Within HSE06, a complex of a Sc atom occupying a Hf lattice site and a Mg atom occupying a Hf lattice site in polar orthorhombic HfO₂ (Pca2₁, No. 29) (charge 0, spin 1/2, about C1 symmetry, nucleus: O with 2 Hf at 2.12 to 2.16 Å and 1 Mg at 2.43 Å, with the most spin) (remark: a lower, rearranged state exists; the electron may be partly the host's own) is found to have a p-orbital spin population in the atom's PAW sphere of 0.650 electrons.
the gas-phase protolysis WO(CH3O)2Cl2 + CH3OH → WO(CH3O)3Cl + HCl was studied in ωB97X-D3(BJ), where its internuclear separation of the reacting W–Cl bond in the first reactant equals 2.32 Å, its MBO of the reacting W–Cl bond in reactant 1 equals 0.98, its W Hirshfeld charge (first reactant) equals 0.77 e, its separation between the H and O atoms of the second reactant's reacting bond equals 0.96 Å and its H–O Mayer bond order in the second reactant (reacting bond) equals 0.98.